DFT (PBEsol) run on 3-atom Ir cluster on H-covered Si(100)-(2×1), each dimer atom bearing one H, most stable structure found, including reactions with the surface (remark: the same calculation in r2SCAN+rVV10 missed its lab check; an atom lies within the surface; may include a change of the surface itself; it reacts with the surface, and a lower structure may well be missing) finished: energy gain per atom on clustering of isolated adatoms (positive if clustering is favourable) = 0.71 eV